Computed values

Crystal, Symmetry, Method, Result, expt.
Al₂Fe₂CaC, "P4/mmm, #123", DFT-r2SCAN, Weiss temperature θW -389 K, -
CrAgSe₂, "R3m, #160", r²SCAN + spin-orbit coupling, magnetic anisotropy constant K -0.27 MJ/m³; MAE -0.14 meV per magnetic atom, -
Hf₂Sc, "C2/c, #15", DFT-r2SCAN, ε′(633 nm) 7.1; imaginary permittivity ε″ at 633 nm 19, -
Pt₃Rh₂Ta, "Fddd, #70", DFT-r2SCAN, wavelength of the reflectance dip 460 nm; dip reflectance 57 %, -
SnS2, R-3m, r²SCAN+rVV10, formation energy relative to the convex hull 0.0 meV per atom; E_coh per atom 3.73 eV/atom; calculated density 4.34 g/cm^3; formation energy with SOC -0.514 eV/atom, "SnS2 (P-3m1): cohesive energy 3.49 eV per atom (heats of formation), formation enthalpy -167 kJ/mol (298 K); SnS2 (berndtite, P-3m1): density 4.5 g/cm³ (synthetic)"
Ba2Cu2ThTe5, C2/m, r²SCAN+rVV10 shifted to the HSE06 gap, calculated optical absorption onset relative to Eg 0.32 eV; direct absorption edge (α = 10 μm⁻¹) 2.40 eV; 589 nm absorption coefficient due to k-conserving transitions 4.0 per μm; ideal solar cell efficiency for a 0.5 μm thick absorber with direct absorption only 16.9 %, -
Y5IrAg4, P4/mmm, DFT-r2SCAN, E_form -0.44 eV/atom, -
CuPd₂Zr₂, "P4/mbm, #127", DFT-r2SCAN, "mean ε2 over 800–2500 nm (interband only, no Drude term) 37", -
ordered Rb₀.₂K₀.₈Br, "I4/mmm, #139", r²SCAN + spin-orbit coupling, r2SCAN Eg w/ SOC 4.94 eV, -
Co₄ErB₄, "P4₂/nmc, #137", DFT-r2SCAN, "largest local spin moment inside an atomic sphere, neglecting 4f moments 0.63 μB; energy by which the best altermagnetic configuration is favored over the best non-altermagnetic one -30 meV per magnetic atom", -
InPt₇Ge₂, "I4/mmm, #139", DFT-r2SCAN, "width of the energy range where the principal components of Re ε differ in sign 0.00 eV; mean ε2 over 800–2500 nm (interband only, no Drude term) 43", -
BiGa₅Sr₅, "P6̄m2, #187", DFT-r2SCAN, "LSPR quality factor −ε′/ε″ (λ = 633 nm) 0.08; opaque-surface solar absorptance α_sol 46 %; visible light transmittance of a 10 nm film 25 %; width of the energy range where the principal components of Re ε differ in sign 0.00 eV; mean ε2 over 800–2500 nm (interband only, no Drude term) 25", -
Cu₂SrSe₂, "Pnma, #62", DFT-r2SCAN, ratio of bulk to shear moduli (K/G) 2.48; longitudinal sound velocity vL 4.13 km s⁻¹; shear wave velocity 2.11 km s⁻¹; average acoustic velocity 2.37 km s⁻¹; θ_Debye 258 K; theoretical minimum κL 0.62 W m⁻¹ K⁻¹, -
CuV(PO4)2, P21/m, DFT-r2SCAN, formation energy relative to the convex hull 35 meV per atom; E_coh per atom 5.32 eV/atom; calculated density 3.75 g/cm^3, -
C₄H₆CdClN₃O₃S, "P1̄, #2", r²SCAN+rVV10, stiffness coefficient c44 16.0 GPa; stiffness coefficient c55 25.7 GPa; stiffness coefficient c66 13.4 GPa; stiffness coefficient c14 -2.3 GPa; stiffness coefficient c15 13.6 GPa; stiffness coefficient c16 -0.9 GPa, -
TaKSe₃, "P6₃mc, #186", r²SCAN+rVV10, number of electrons in occupied 3p states per K atom 6.0; centroid of the occupied K 3p PDOS (EF = 0) -14.08 eV; number of electrons in occupied 5d states per Ta atom 3.7; number of electrons in occupied 4p states per Se atom 4.6; centroid of the occupied Se 4p PDOS (EF = 0) -2.68 eV, -